First-principles data

Within LAK on r2SCAN geometries, an O atom (bonded to 1 In, 2 Ga and 1 Zn; 2.72 Å from the defect) at interstitial H (charge +1; as a hydroxyl; nearest metals Zn at 2.5 Å, In at 2.6 Å, Ga at 2.9 Å, Zn at 2.9 Å and Zn at 3.1 Å) in a-InGaZnO4 model prepared by cooling at 3 K/ps (remark: such values missed their lab check; a learned potential made the glass; includes a lasting rearrangement of the glass) is found to have an oxygen-17 quadrupolar coupling C_Q of -4.21 MHz. An O atom (bonded to 4 In; 2.95 Å from the defect) at an O vacancy (charge +2; the missing O was bonded to 4 In; nearest metals In at 2.0 Å, In at 2.4 Å, In at 2.5 Å, In at 2.7 Å and In at 3.2 Å) in amorphous In2O3 was studied in r²SCAN (remark: such values missed their lab check; a learned potential made the glass; includes a lasting rearrangement of the glass), where its oxygen-17 quadrupolar coupling C_Q equals -1.96 MHz and its EFG tensor asymmetry equals 0.46.